{"compound": "ZnCu₄Zr", "space_group": "F4̄3m, No. 216", "system": "Cu_{Zr}⁰ center, 24-atom supercell, referenced to the pure elements", "method": "HSE06", "remark": "doubtful: it includes the strain energy of another functional's geometry", "formation energy [eV]": 1.46}
{"compound": "ordered Hf₀.₅Zr₀.₅STe", "system": "Hf_{Te}⁰ center (next to 1 Hf and 2 Zr) in a sheet, 36-atom supercell, referenced to the pure elements", "method": "HSE06", "remark": "doubtful: it includes the strain energy of another functional's geometry", "formation energy [eV]": 4.64}
{"compound": "ordered In₀.₇₅Al₀.₂₅P₀.₆₂₅Sb₀.₃₇₅", "space_group": "Pm, No. 6", "system": "V_{In}⁰ center (site 6 of 6), 32-atom supercell, referenced to the pure elements", "method": "SevenNet-0 (machine-learned potential)", "formation energy [eV]": 2.55}
{"compound": "ordered Ga₀.₆₂₅Al₀.₃₇₅P", "space_group": "Cm, No. 8", "system": "V_{Ga}⁰ center (site 1 of 5), 32-atom supercell, referenced to the pure elements", "method": "LDA", "remark": "doubtful: it includes the strain energy of another functional's geometry", "formation energy [eV]": 4.46}
{"compound": "Zn₄RuY", "space_group": "F4̄3m, No. 216", "system": "Y_{Zn}⁰ center, 24-atom supercell, referenced to the pure elements", "method": "MACE-MPA-0 (machine-learned potential)", "formation energy [eV]": 2.42}
{"compound": "Ba2CdSb2", "space_group": "Cmc21", "system": "neutral Ba vacancy (7-fold site), 30-atom cell, from the pure elements", "method": "PET-OMat-S (machine-learned potential)", "formation energy [eV]": 3.50}
{"compound": "Zr₂N₂O", "space_group": "C2/m, No. 12", "system": "V_{N}⁰ center (5-fold site), 30-atom supercell, referenced to the pure elements", "method": "vdW-DF3-opt1", "remark": "doubtful: it includes the strain energy of another functional's geometry", "formation energy [eV]": 3.88}
{"compound": "TiNb₂Ta₃C₆", "space_group": "P1, No. 1", "system": "V_{Ta}⁰ center (site 2 of 3), 24-atom supercell, referenced to the pure elements", "method": "PBEsol", "remark": "doubtful: it relaxed to a cell whose proportions differ from the given one's by over 8%", "formation energy [eV]": 5.31}
{"compound": "AlMo₂W", "space_group": "Fm3̄m, No. 225", "system": "Al_{Mo}⁰ center, 32-atom supercell, referenced to the pure elements", "method": "TPSS", "remark": "doubtful: it includes the strain energy of another functional's geometry", "formation energy [eV]": -0.14}
{"compound": "Cd5HgS4Te2", "space_group": "P1", "system": "neutral Hg-on-Te antisite (next to 3 Cd and 1 Hg), 24-atom cell, from the pure elements", "method": "optB88-vdW", "remark": "doubtful: it includes the strain energy of another functional's geometry", "formation energy [eV]": 1.53}
{"compound": "monoclinic barium carbonate", "system": "V_{C}⁰ center, 40-atom supercell, referenced to the pure elements", "method": "HSE06", "formation energy [eV]": 6.87}
{"compound": "Cu4ZnAl3", "space_group": "Pmma", "system": "neutral Zn vacancy, 32-atom cell, from the pure elements", "method": "LDA", "remark": "doubtful: it includes the strain energy of another functional's geometry", "formation energy [eV]": 1.09}
{"compound": "Sr₃SbBr₃", "space_group": "Pm3̄m, No. 221", "system": "Sb_{Br}⁰ center, 28-atom supercell, referenced to the pure elements", "method": "PBEsol", "formation energy [eV]": 4.40}
{"compound": "Mn₂LaBSi₂", "space_group": "P4/mmm, No. 123", "system": "V_{La}⁰ center, 24-atom supercell, referenced to the pure elements", "method": "HSE06", "remark": "doubtful: it includes the strain energy of another functional's geometry", "formation energy [eV]": 4.65}
{"compound": "Ca2NbPt3Ge4", "space_group": "P-4m2", "system": "neutral Ge vacancy (site 1 of 3), 30-atom cell, from the pure elements", "method": "optB88-vdW", "remark": "doubtful: it includes the strain energy of another functional's geometry", "formation energy [eV]": 0.44}
{"compound": "Tl₅Te₂Br", "space_group": "I4/mcm, No. 140", "system": "Te_{Br}⁰ center, 32-atom supercell, referenced to the pure elements", "method": "HSE06", "remark": "doubtful: it includes the strain energy of another functional's geometry", "formation energy [eV]": 1.54}
{"compound": "ordered InP₀.₆Sb₀.₄", "space_group": "C2, No. 5", "system": "V_{P}⁰ center (site 2 of 2), 40-atom supercell, referenced to the pure elements", "method": "AM05", "remark": "doubtful: it includes the strain energy of another functional's geometry", "formation energy [eV]": 1.83}
{"compound": "Ti4Ir3", "space_group": "P63/m", "system": "neutral C interstitial, 28-atom cell, Ti-rich", "method": "LDA", "remark": "doubtful: it includes the strain energy of another functional's geometry", "formation energy [eV]": -1.35}
{"compound": "Mo₁₄WNb", "space_group": "P4/mmm, No. 123", "system": "V_{Mo}⁰ center (site 5 of 5), 32-atom supercell, referenced to the pure elements", "method": "PBEsol", "formation energy [eV]": 3.16}
{"compound": "Pt₃Cs₂S₄", "space_group": "Fmmm, No. 69", "system": "V_{S}⁰ center, 36-atom supercell, referenced to the pure elements", "method": "r2SCAN", "formation energy [eV]": 2.54}
{"compound": "ordered Sc₀.₁₂₅Ga₀.₁₂₅Al₀.₇₅N", "space_group": "Pm, No. 6", "system": "V_{N}⁰ center (site 4 of 8), 32-atom supercell, referenced to the pure elements", "method": "PBEsol", "formation energy [eV]": 4.28}
{"compound": "RuPd₃La₂Ge₄", "space_group": "P4̄m2, No. 115", "system": "V_{La}⁰ center, 30-atom supercell, referenced to the pure elements", "method": "PET-OMat-S (machine-learned potential)", "formation energy [eV]": 3.88}
{"compound": "Sr2Nb2O7", "space_group": "C2/m", "system": "neutral O vacancy (2-fold site), 33-atom cell, from the pure elements", "method": "HSE06", "formation energy [eV]": 5.60}
{"compound": "IrTi₂Ge₂", "space_group": "P4/mnc, No. 128", "system": "V_{Ir}⁰ center, 40-atom supercell, referenced to the pure elements", "method": "SCAN+rVV10", "remark": "doubtful: it includes the strain energy of another functional's geometry", "formation energy [eV]": 2.45}